Calculations on BaLaLuReSiO₃ (space group P4/nmm, No. 129) with r2SCAN yield a ΔHf of -2.4 eV/atom.
With r2SCAN, we obtain for a (100) slab of Tl₂Co₂O₇ (space group Fd3̄m, No. 227) a γ_surf of 1.1 J/m^2.
Calculations on RuOsTe₄ (space group P2₁2₁2, No. 18) with r2SCAN+rVV10 yield a ΔHf of -0.3 eV/atom.
Calculations on Nb₉C₆Sb₂ (space group Cm, No. 8) with r2SCAN yield a theoretical E_gap of 0.0 eV.
With r2SCAN+rVV10, without spin-orbit coupling, averaged at 300 K, over all directions, we obtain for GaS (space group P4₂/m, No. 84) an average hole effective mass of 13.61 m₀.
With r2SCAN, we obtain for Ba3Hf2O7 (space group I4/mmm) a calculated density of 7.70 g cm⁻³, an energy relative to competing phases of -1 meV per atom and a cohesive energy per atom of 6.75 eV/atom.
With r2SCAN, we obtain for BaCa₂O₃ (space group P3̄m1, No. 164) a self-trapping energy EST of a hole of 0.41 eV and a position of the hole polaron level relative to the valence band edge of 1.38 eV.
With r2SCAN, we obtain for a (101) slab of Nb₃Ni₂Si (space group Imma, No. 74) (ISPIN = 1) a γ_surf of 2.5 J/m^2.
Calculations on the (10-14) surface of ilmenite NiTiO3 (space group R-3) (on: cation) with r2SCAN (remark: with the H2O split) yield an adsorption energy E_ads of H₂O on a surface metal or metalloid cation of -1.22 eV and a CO adsorption energy minus H₂O adsorption energy on a metal/metalloid cation of 0.41 eV.
With r2SCAN, we obtain for LaMn₃Ti₄O₁₂ (space group Im3̄, No. 204) an atomic volume of 11 Å3/atom.
With r2SCANh, we obtain for Ti₅OsSi₁₂O₃₆ (space group C2, No. 5) a ΔHf of -3.0 eV/atom.
Calculations on SiB₃₈N₃₇ (space group P3, No. 143) with r2SCAN (remark: the magnetic order is undecided) yield a magnetic moment of 0.0 μ_B/atom.
Calculations on CaTh(AsO₄)₂ (space group I4̄, No. 82) with r2SCAN yield a theoretical direct band gap of 4.84 eV.
Calculations on a (001) slab of K₂PbSnBr₂Cl₄ (space group P2₁/m, No. 11) with r2SCAN+rVV10 yield a VBM depth below vacuum of 6.4 eV.
Calculations on monoclinic InNbO₄ with DD-r2SCANH with spin-orbit coupling yield a DD-r2SCANH minimum direct gap minus fundamental gap of 0.13 eV.
With r2SCAN, we obtain for LiZr2Zn3 (space group R-3m) a calculated density of 6.37 g cm⁻³, an energy relative to competing phases of 63 meV per atom, a cohesive energy per atom of 3.13 eV/atom and a DOS at the Fermi level of 0.46 per eV per atom.
With HSE06, we obtain for LiGaAlO2N (space group Cmc21) a ΔHf of -2.0 eV/atom.
With a fit to the RPA's screening (on r2SCAN's bands), we obtain for W₃SeF₁₆ (space group P1̄, No. 2) a screening parameter μ of 1.32 Å⁻¹.
Calculations on a (201) slab of VCrB₈ (space group Pmmm, No. 47) (ISPIN = 1) with r2SCAN yield a γ_surf of 3.0 J/m^2.
Calculations on Sr2CaF6 (space group I4/mmm) with r2SCAN yield a rigidity modulus of 37 GPa and an E-modulus of 95 GPa.
With r2SCAN, we obtain for Ti₃SnC (space group Cmcm, No. 63) a bulk modulus B of 140 GPa.
Calculations on AgZnBeAlTe₄ (space group Pc, No. 7) with r2SCAN+rVV10 yield a ΔHf of -0.4 eV/atom.
With r2SCAN+rVV10, we obtain for half-Heusler ThPtSn a magnetic moment of 0.0 μ_B/atom.
With HSE06, we obtain for La₃Bi₅O₈I₄Cl₄ (space group P4mm, No. 99) a theoretical E_gap of 2.2 eV.
With r2SCAN, we obtain for Sc₄AlN₂Cl (space group P6₃/mmc, No. 194) an atomic volume of 16 Å3/atom.
With r2SCAN, we obtain for GdSn₂₂SbO₄₈ (space group Cmm2, No. 35) (remark: the magnetic order is undecided) a maximum local moment m_max of 6.82 Bohr magnetons, a spontaneous magnetization of 0.09 T and an E(lowest non-FM order) − E(FM) of 0.0 meV per magnetic atom.
Calculations on Ag₅Hg₂ (space group R3̄m, No. 166) with optB86b-vdW yield a magnetic moment of 0.0 μ_B/atom.
With the RPA on the rivals' mixture (on r2SCAN's orbitals), we obtain for CsZr₄N₅ (space group R3̄m, No. 166) a RPA energy relative to competing phases of 12 meV per atom.
With r2SCAN+rVV10, we obtain for a (103) slab of BeCdSn₂As₄ (space group I4̄2m, No. 121) a γ_surf of 0.9 J/m^2.
With r2SCAN, we obtain for the (010) surface of HfTaGaB3 (space group Cmcm) a γ_surf of 1.1 J/m^2.
With r2SCAN, we obtain for Hf₂VCrC₃ (space group Cm, No. 8) a rigidity modulus of 147 GPa and an E-modulus of 355 GPa.
With HSE06, we obtain for SrBe₂As₂ (space group P3̄m1, No. 164) a theoretical direct band gap of 1.70 eV and a theoretical band-gap energy (incl. SOC) of 1.03 eV.